When strontium digallide [#191] is calculated with r²SCAN, the bulk modulus B0 is 48 GPa.

We ran r²SCAN on a (021)-oriented NbPd7 surface [#65] and found that its workfunction is 4.9 eV.

When BiPrSe2 [#166] is calculated with r2SCAN+rVV10, the mass density is 6.21 g/cc, the formation energy with respect to competing phases is 306 meV atom⁻¹ and the total density of states (TDOS) at EF is 0.21 per eV per atom.

We ran r2SCAN+rVV10 on Bi3Mg4Rb [#123] and found that its magnetization M is 0.0 μ_B/atom.

When ilmenite-type CuO3V [#148] is calculated with HSE, the calculated direct band gap is 1.48 eV.

When BeLiRbTe2 [#119] is calculated with r2SCAN+rVV10, the magnetization M is 0.0 μ_B/atom.

When Y2FeSi2 [C2/m] is calculated with r²SCAN, the mass density is 4.95 g/cc, the formation energy with respect to competing phases is 23 meV atom⁻¹, the cohesive energy is 5.15 eV atom⁻¹ and the total density of states (TDOS) at EF is 0.41 per eV per atom.

When CdAlSbTe [R3m] is calculated with r2SCAN+rVV10, the rigidity modulus is 22 GPa and the elastic modulus (E) is 58 GPa.

We ran r²SCAN on Ba2O18Ru7 [#2] and found that its mass density is 6.46 g/cc, its formation energy with respect to competing phases is -4 meV atom⁻¹ and its cohesive energy is 5.19 eV atom⁻¹.

When MoSc2 [#139] (wavelength: 633, thickness: 10) is calculated with GGA-PBEsol, the b* color value (+ yellow, − blue) is -4, the C*ab is 5, the planar-surface αs is 40 %, the visible light transmittance of a film 10 nm thick is 27 %, the hyperbolic window width ΔE is 0.00 eV and the absolute reflectance anisotropy between polarizations at 633 nm is 14 points.

We ran r²SCAN on TiGe4O10 [P-1] and found that its rigidity modulus is 141 GPa and its elastic modulus (E) is 355 GPa.

We ran Boltzmann equation in the hybrid HSE06 on GeO4Si [#152] (temperature: 300) and found that its average κL at 300 K (HSE06, BTE) is 5.04 W m⁻¹ K⁻¹, its lowest principal lattice thermal conductivity (LTC) at 300 K from an HSE06 phonon BTE calculation is 3.82 W m⁻¹ K⁻¹, its highest-to-lowest directional ratio of lattice thermal conductivity κl at 300 K obtained by solving the BTE with HSE06 is 1.96, its mode-averaged phonon linewidth normalized by frequency at 300 K with the HSE06 hybrid functional is 1.9 % and its fraction of the lattice thermal conductivity due to wave-like tunneling at 300 K with the HSE06 hybrid functional is 7.72 %.

We ran anisotropic Eliashberg theory in r2SCAN on N5Ti4 [#87] and found that its anisotropic Migdal–Eliashberg critical temperature Tc (r²SCAN, SOC-corrected where applicable) is 15.7 K.

When BiClF2 [#11] is calculated with r2SCAN+rVV10, the magnetization M is 0.0 μ_B/atom.

We ran r²SCAN on K2O32Ta15 [#148] and found that its ΔHf is -2.9 eV atom⁻¹.

We ran r²SCAN on orthorhombic silver indium disulfide and found that its bulk modulus B0 is 58 GPa. In the lab, AgInS2 (chalcopyrite, I-42d) shows a bulk modulus of 54.1 GPa.

We ran r²SCAN on Cu2SeSnTe3Zn [#1] and found that its rigidity modulus is 25 GPa and its elastic modulus (E) is 65 GPa.

When CoF2 [P42/mnm] (temperature: 300) is calculated with HSE, the fraction of the scattering of heat-carrying phonons arising from four-phonon (4ph) processes in an HSE06 Boltzmann transport calculation at 300 K is 9.9 % and the κ-weighted median phonon MFP (HSE06, BTE, 300 K) is 14.7 nm.

When BiCd2O2(AsO4) [Cmc21] is calculated with AMSET without the carriers' screening of phonons (r2SCAN's bands fitted to HSE06's, with spin-orbit coupling), the polar optical phonon (POP) fraction of intrinsic electron scattering at 600 K is 97 %, the n-type power factor anisotropy at 600 K (AMSET, best-axis peak over worst-axis value at the same doping) is 16.9, the maximum n-type power factor along the best axis at 600 K (AMSET) is 8.4 μW/(cm K²), the AMSET n-type conductivity at 600 K for n = 10¹⁹ cm⁻³ is 3 S/cm and the electron drift mobility μ computed using AMSET at a carrier density of 10¹⁹ cm⁻³ and 600 K is 2 cm²/Vs.

We ran r²SCAN on the (10-10) surface of MgMn6Sn6 [P6/mmm] and found that its surface energy σ is 0.8 J/m².

When BeP4Si2Zn [#82] (temperature: 300, grain: 20, mass of: Zn, mass: 24.3) is calculated with Boltzmann equation in r2SCAN, with Zn's mass set to 24.3, the Tr(κph)/3 at T = 300 K from the phonon Boltzmann equation at the r2SCAN level, with one atomic species assigned a different mass is 71.14 W m⁻¹ K⁻¹, the maximum directional κL at 300 K from the r2SCAN phonon Boltzmann transport equation with one element's mass modified is 72.22 W m⁻¹ K⁻¹, the lattice thermal conductivity along the least conductive direction at 300 K (BTE, r2SCAN, one element's atomic mass modified) is 70.60 W m⁻¹ K⁻¹, the κ_lat anisotropy ratio (max/min) at 300 K from the r2SCAN phonon BTE with mass substitution on a single element is 1.02, the κ_lat (avg., isotopically pure, 300 K, r2SCAN-BTE, mass of one element modified) is 73.14 W m⁻¹ K⁻¹ and the mean fractional linewidth ⟨Γ/ω⟩ at T = 300 K from the phonon BTE (r2SCAN, one element assigned a different mass) is 0.32 %.

We ran r²SCAN on Mg2Sc3Zr [#123] and found that its rigidity modulus is 33 GPa and its elastic modulus (E) is 84 GPa.

When F2KNb4O4 [#123] is calculated with r2SCAN, from the Fermi surface, the average Drude plasma frequency is 3.06 eV.

We ran HSE on behierite (tantalum orthoborate) and found that its calculated E_gap is 5.2 eV.